DFT results

At the PBEsol level, an adsorbed Sn2 cluster on the basal plane of monolayer 1T-PtSe$_{2}$ (unreacted adsorbed state) (remark: the same calculation in r2SCAN+rVV10 missed its lab check) shows a heaped or upright minus flat-lying energy difference of 0.92 eV.
According to PBEsol, a 2-atom Nb cluster on bare GaAs(110) (unreacted with the surface) (remark: the same calculation in r2SCAN+rVV10 missed its lab check; an atom lies within the surface; rests on an intact structure that is metastable against reacting with the surface) has a heaped or upright minus flat-lying energy difference of 0.05 eV.
According to r²SCAN+rVV10, a 3-atom Nb cluster on bare Ge(100), with buckled dimers (p(2×2)) (unreacted with the surface) (remark: this method missed its lab check; may include a change of the surface itself; an atom lies within the surface; the flat form isn't level) has a heaped or upright minus flat-lying energy difference of 0.15 eV.
At the PBEsol level, Pt_6 cluster on monolayer MoSe$_{2}$ (unreacted adsorbed state) (remark: the same calculation in r2SCAN+rVV10 missed its lab check; the program warned about an electronic state) shows a heaped or upright minus flat-lying energy difference of -1.05 eV.